First-principles data

We ran r²SCAN on Ag2HfSeO6 (space group R3) and found that its median optical transition energy E_med is 7.148 eV. When Cu₂ZnSiTe₄ (space group Aem2, orthorhombic) is calculated with PBE0, the median optical transition energy E_med is 5.203 eV.